Simulation summary

crystal  symmetry  theory  result
BaCa2AlO4F  I4/mcm  HSE06+BSE  binding energy of the lowest direct exciton 0.752 eV; refractive index at 589 nm with excitons 1.913
BeZn3S2Se2  R3m  HSE06  calculated band gap 3.05 eV